Computed values

We ran r²SCAN on Mg3Au2Al (Ibam) and found that its color coordinate L* is 88, its a* is 4, its CIELAB b* is 4 and its C*ab is 6.

When Nb3TeCl7 (P-3m1) is calculated with r2SCAN+rVV10, the stiffness coefficient c11 is 103 GPa, the stiffness coefficient c12 is 29.1 GPa, the stiffness coefficient c13 is 8.0 GPa, the stiffness coefficient c33 is 31.8 GPa, the stiffness coefficient c44 is 6.3 GPa and the stiffness coefficient c14 is 0.7 GPa.

When Sb2(SO4)3 (R-3) is calculated with r²SCAN (remark: elastically unstable), the stiffness coefficient c15 is -3.5 GPa.

When K3LaSb2O6 (P-3m1) is calculated with r²SCAN, the number of 5s electrons per antimony atom in filled states is 1.3, the occupied Sb 5s band centre relative to the VBM is -6.12 eV, the number of 5p electrons per antimony atom in filled states is 1.8, the occupied Sb 5p band centre relative to the VBM is -2.80 eV, the number of 2p electrons per oxygen atom in filled states is 5.0 and the occupied O 2p band centre relative to the VBM is -1.85 eV.